Simulation summary

Formula & Symmetry & System & Functional & Result \\
\hline
HfTa & Cm, No. 8 & - & GGA-PBEsol & D_calc 15.29 g cm⁻³; average nearest-neighbor distance 2.837 Å; cell length a 10.71 Å; b 3.356 Å; c lattice constant 6.895 Å; cell angle beta (conventional cell) 109.0 degrees \\
B2 NiGa & Pm-3m & -3% biaxial strain in the (110) plane & GGA-PBEsol & D_calc 9.292 g cm⁻³; average nearest-neighbor distance 2.414 Å; distance from nickel to the closest atom in its first coordination shell 2.414 Å; largest Ni–ligand distance in the first coordination shell 2.511 Å; strain along the (110) plane normal 2.838 % \\
NaAgSe & Pmmm, No. 47 & P = 15 GPa & GGA-PBEsol & D_calc 5.529 g cm⁻³; average nearest-neighbor distance 2.490 Å; ⟨d_NN⟩ (Na site, 2-fold coordination) 2.474 Å \\
NiWO4 & Cmmm, No. 65 & spins antiparallel between neighbouring (010) planes & rev-vdW-DF2 & D_calc 8.028 g cm⁻³; average nearest-neighbor distance 1.936 Å \\